When RbLi2BiBr6 (space group R-3, rhombohedral) is calculated with SCAN+rVV10, the E$_{form}$ is -1.56 eV/atom. We ran SevenNet-0 (machine-learned potential) on In7PSb6 (space group I-4m2) and found that its E$_{form}$ is -0.11 eV/atom. When HfSi$_2$C$_3$ (space group Imm2, no. 44) is calculated with DFT-HSE06, the E$_{form}$ is -0.12 eV/atom. When Ti$_2$CrN (space group R-3m, no. 166) is calculated with RPA@PBEsol (remark: doubtful: it includes the strain energy of another functional's geometry), the E$_{form}$ is -0.77 eV/atom.